Calculated properties

formula	case	theory	interatomic distance R(Ru-Cl) of the newly created bond in the first product [Å]	MBO of the newly formed Ru–Cl bond in product 1	Hirshfeld charge of Ru in the first product [e]	r(H–O) for the bond formed in the second product [Å]	MBO(H–O) for the new bond in the second product
gas-phase protolysis Ru(acac)3 + HCl → Ru(acac)2Cl + Hacac	Hacac: acetylacetone (enol), acac: acetylacetonate	ωB97X-D3(BJ)	2.24	1.05	0.56	1.01	0.86